| Compound | Symmetry | Functional | Remark | Formation energy from the elements [eV atom⁻¹] | measured |
|---|---|---|---|---|---|
| CuH₂ | P4₂/mnm | MS2 | doubtful: it includes the strain energy of another functional's geometry | 0.3 | - |
| BiK₄O₅Sb | Amm2 | SCAN | doubtful: it includes the strain energy of another functional's geometry | -1.5 | - |
| InAlNSb | P3m1 | PET-OMAD-S (machine-learned potential) | - | 0.0 | - |
| ordered Al₁.₅In₀.₅O₃ | Pc | SevenNet-0 (machine-learned potential) | - | -2.6 | - |
| Fe7Co5Ni2 | Cmmm | DFT (PBE) | - | 0.0 | - |
| Rb₂Se₄Te | C2/m | MS2 | doubtful: it includes the strain energy of another functional's geometry | -0.7 | - |
| ordered In₀.₅Ga₀.₅P | Pmn2₁ | PET-OMAD-S+D3(BJ) (machine-learned potential) | - | -0.2 | - |
| antifluorite K2PtCl6 | Fm-3m | MACE-MPA-0 (machine-learned potential) | - | -1.3 | formation enthalpy -296 kcal/mol, or -1.43 eV/atom |
| GaGe₂SbSe₄Te | P3m1 | MACE-MPA-0 (machine-learned potential) | doubtful: it includes the strain energy of another functional's geometry | -0.2 | - |
| ordered In₀.₅Ga₀.₂₅Al₀.₂₅As | Cm | DFT (PBEsol) | - | -0.3 | - |
| GaAlO3 | Cm | DFT-LDA | - | -2.7 | - |
| NbS₄W | Cm | DFT (PBEsol) | doubtful: it includes the strain energy of another functional's geometry | -1.1 | - |